Calculated properties

At the DFT (r2SCAN) level, CrFe<sub>3</sub>Mo<sub>2</sub> in R-3m shows a stiffness matrix element C<sub>11</sub> of 324 GPa, a stiffness matrix element C<sub>12</sub> of 132 GPa, a stiffness matrix element C<sub>13</sub> of 90.3 GPa, a stiffness matrix element C<sub>33</sub> of 272 GPa, a stiffness matrix element C<sub>44</sub> of 82.2 GPa and a stiffness matrix element C<sub>14</sub> of 26.4 GPa.

According to DFT (r2SCAN), Sc2Ir2Ga3Ge in Cm has a stiffness matrix element C<sub>11</sub> of 230 GPa, a stiffness matrix element C<sub>12</sub> of 99.9 GPa, a stiffness matrix element C<sub>13</sub> of 88.8 GPa, a stiffness matrix element C<sub>22</sub> of 224 GPa, a stiffness matrix element C<sub>23</sub> of 137 GPa and a stiffness matrix element C<sub>33</sub> of 150 GPa.

According to r2SCAN+rVV10, HoSbZr in I4/mmm has a stiffness matrix element C<sub>11</sub> of 122 GPa, a stiffness matrix element C<sub>12</sub> of 74.2 GPa, a stiffness matrix element C<sub>13</sub> of 52.1 GPa, a stiffness matrix element C<sub>33</sub> of 178 GPa, a stiffness matrix element C<sub>44</sub> of 45.7 GPa and a stiffness matrix element C<sub>66</sub> of 66.3 GPa.

At the DFT (r2SCAN) level, C<sub>2</sub>HoKO<sub>6</sub> in C2/c shows a stiffness matrix element C<sub>11</sub> of 104 GPa, a stiffness matrix element C<sub>12</sub> of 98.6 GPa, a stiffness matrix element C<sub>13</sub> of 32.6 GPa, a stiffness matrix element C<sub>22</sub> of 150 GPa, a stiffness matrix element C<sub>23</sub> of 15.4 GPa and a stiffness matrix element C<sub>33</sub> of 86.9 GPa.

At the r2SCAN+rVV10 level, SeTe<sub>2</sub> in P6<sub>3</sub>mc shows a stiffness matrix element C<sub>11</sub> of 67.7 GPa, a stiffness matrix element C<sub>12</sub> of 23.9 GPa, a stiffness matrix element C<sub>13</sub> of 15.4 GPa, a stiffness matrix element C<sub>33</sub> of 30.5 GPa and a stiffness matrix element C<sub>44</sub> of 9.1 GPa.

According to DFT (r2SCAN), AuMg<sub>3</sub>Pd<sub>4</sub> in Pmmm has a stiffness matrix element C<sub>44</sub> of 55.4 GPa, a stiffness matrix element C<sub>55</sub> of 71.6 GPa and a stiffness matrix element C<sub>66</sub> of 77.6 GPa.

According to r2SCAN+rVV10, ReH<sub>7</sub>C<sub>2</sub>O<sub>5</sub> in P-1 has a stiffness matrix element C<sub>44</sub> of 13.4 GPa, a stiffness matrix element C<sub>55</sub> of 8.5 GPa, a stiffness matrix element C<sub>66</sub> of 9.4 GPa, a stiffness matrix element C<sub>14</sub> of -0.7 GPa, a stiffness matrix element C<sub>15</sub> of -4.7 GPa and a stiffness matrix element C<sub>16</sub> of 0.1 GPa.

According to DFT (r2SCAN), Ba<sub>2</sub>Pd<sub>2</sub>Zn in C2/c has a stiffness matrix element C<sub>46</sub> of 5.0 GPa.

According to DFT (r2SCAN), K<sub>6</sub>Mo<sub>4</sub>O<sub>21</sub>U<sub>2</sub> in P-1 has a stiffness matrix element C<sub>24</sub> of -0.3 GPa, a stiffness matrix element C<sub>25</sub> of -2.5 GPa, a stiffness matrix element C<sub>26</sub> of -4.5 GPa, a stiffness matrix element C<sub>34</sub> of 3.8 GPa, a stiffness matrix element C<sub>35</sub> of -5.7 GPa and a stiffness matrix element C<sub>36</sub> of 1.2 GPa.

According to r2SCAN+rVV10, GaSe<sub>5</sub>Y<sub>5</sub> in C2/m has a stiffness matrix element C<sub>44</sub> of 29.1 GPa, a stiffness matrix element C<sub>55</sub> of 48.7 GPa, a stiffness matrix element C<sub>66</sub> of 31.1 GPa, a stiffness matrix element C<sub>15</sub> of -14.2 GPa, a stiffness matrix element C<sub>25</sub> of 0.1 GPa and a stiffness matrix element C<sub>35</sub> of 15.0 GPa.

At the r2SCAN+rVV10 level, Ga<sub>2</sub>S<sub>3</sub> in Cmc2<sub>1</sub> shows a stiffness matrix element C<sub>11</sub> of 128 GPa, a stiffness matrix element C<sub>12</sub> of 22.2 GPa, a stiffness matrix element C<sub>13</sub> of 36.9 GPa, a stiffness matrix element C<sub>22</sub> of 43.3 GPa, a stiffness matrix element C<sub>23</sub> of 8.4 GPa and a stiffness matrix element C<sub>33</sub> of 172 GPa.

At the DFT (r2SCAN) level, B<sub>7</sub>WY<sub>3</sub> in Cmcm shows a stiffness matrix element C<sub>11</sub> of 353 GPa, a stiffness matrix element C<sub>12</sub> of 90.2 GPa, a stiffness matrix element C<sub>13</sub> of 82.6 GPa, a stiffness matrix element C<sub>22</sub> of 326 GPa, a stiffness matrix element C<sub>23</sub> of 91.3 GPa and a stiffness matrix element C<sub>33</sub> of 395 GPa.